Calculated properties

## interface-adjacent In vacancy in the Al2O3/In0.5Ga0.5As(001) heterostructure with a cation-terminated In0.5Ga0.5As surface, 9.3 Å into the In0.5Ga0.5As from interface 2, the lower cation-terminated (001) face of In0.5Ga0.5As against Al2O3, at a site bonded to 4 As
HSE06 hybrid DFT results
remark: one site in one model; this method missed its lab check
isotropic 75As hyperfine parameter at the most spin-polarized atom in charge state -2: 324.8 MHz